- Ga-doped tetragonal (P42/nmc) Hf0.5Zr0.5O2 with Ga on 12.5% of cation sites and compensating vacancies on 3.12% of O sites, εxx = εyy = 0% referred to the polar phase's (001) plane, this phase's own lowest-energy orientation, one SQS realization, Hf14Zr14Ga4O62: DFT (PBEsol) (remark: the same calculation in r2SCAN+rVV10 missed its lab check; the tetragonal cell is distorted, and is tetragonal only on average) mean static dielectric constant at fixed strain 27.0, static ε^S33 in the film frame, with the fourfold axis in the film plane 29.5, lowest principal low-frequency permittivity at constant strain, electronic plus ionic 21.1, intermediate principal clamped static permittivity ε^S 27.7, highest principal static k value at fixed strain 32.2
- oxygen-vacancy–fluorine complex near the interface of an amorphous HfO2 film on amorphous InGaZnO4, 1.0 Å into the a-InGaZnO4 from interface 1: HISS (remark: one site in one model; not checked against measurements) dissociation energy for release of a free F atom, defect charge q = 0 in both initial and final states 4.34 eV
- Rh4/Ru(0001), without surface reaction: r²SCAN+rVV10 (remark: this method missed its lab check; a larger cell may hold a lower, longer shape; the program warned about an electronic state) energy of the heaped or upright form less the flat-lying form 1.55 eV
- α-cristobalite SiO2(101) with 4.9 F atoms per nm², reaction Si* + F* + HI(g) → SiI* + HF(g) at a top Si atom (originally bonded to 3 O and 1 F), A = 1.63 nm² per surface cell: r²SCAN+rVV10 (remark: not checked against measurements) reaction energy of the ligand uptake step 0.76 eV